DFT results

formula & system & method & remark & vertical charge transition level above the Al$_{0.25}$Ga$_{0.75}$N VBM (charge 0 → -1) [eV] & relaxation energy after the vertical transition from charge 0 to -1 [eV] & vertical charge transition level above the Al$_{0.25}$Ga$_{0.75}$N VBM (charge -1 → 0) [eV] & relaxation energy after the vertical transition from charge -1 to 0 [eV] & ΔQ (0/-1) [amu^½ Å] \\
\hline
N vacancy near the SiO$_{2}$/polar-Al$_{0.25}$Ga$_{0.75}$N interfaces & 5.8 Å into the Al0.25Ga0.75N from interface 2, the N face, (000-1), of Al0.25Ga0.75N against SiO2, at a site bonded to 2 Al + 2 Ga & HSE06 & one site in one model; includes a wider rearrangement of the stack; this method missed its lab check; includes rebonding & 4.27 & 0.77 & 2.67 & 0.82 & 5.5 \\
Al vacancy near the Si$_{3}$N$_{4}$/polar-Al$_{0.25}$Ga$_{0.75}$N interfaces & 5.8 Å into the Al0.25Ga0.75N from interface 1, the metal face, (0001), of Al0.25Ga0.75N against Si3N4, at a site bonded to 4 N & HSE06 & one site in one model; this method missed its lab check & 2.13 & 0.63 & 0.99 & 0.51 & 1.9 \\